The band of the O-C stretch of CH3 bonded to O (mixed with the Hf-O stretch of O bonded to C and Hf; the highest in wavenumber of 3 such; one mode per cell) at the reacting site after the step O-H* + Hf(OMe)4 → O-Hf(OMe)3* + MeOH on SiO$_2$(101) (α-cristobalite, 4.9 single silanols/nm²) (1.6 nm² surface cell) was studied in DFT-PBEsol (remark: not checked against measurements; the product may have lower forms), where its infrared intensity (per cell, field normal to the surface) equals 180 km/mol.
Within DFT-PBEsol, the band of the Si-H stretch of SiH bonded to three Si (one mode per cell) at the reacting site after the step SiH3CH3(g) → SiH2CH3* + H* (at the two atoms of one dimer (bare Si and bare Si)) on clean 2×1-reconstructed Si(001) surface (2.4 nm² surface cell) (remark: not checked against measurements; the product may have lower forms) is found to have an infrared intensity (per cell, field normal to the surface) of 9.0 km/mol.